DFT results

dried amorphous SiO2, with strained, exposed Si and 1.4 free OH per nm², reaction MoOCl4 → MoOCl2* + Cl* + Cl* (in which further bonds part too, opening one of the surface's Si-O bonds), 1.45 nm² cell; r²SCAN+rVV10 (remark: one patch of a glass that a learned potential made; other bonds change too; the slab has a lower form); r(Mo–O) for the bond formed, product structure: 1.87 Å; r(Cl–Si) for the bond formed, product structure: 2.03 Å
a-TiO<sub>2</sub> with a surface OH coverage of 4.1 per nm², reaction MoOF4 → MoOF3* + F*, slab cell with a surface area of 1.46 nm²; r²SCAN+rVV10 (remark: one patch of a glass that a learned potential made); r(Mo–O) for the bond formed, product structure: 1.93 Å; r(F–Ti) for the bond formed, product structure: 1.77 Å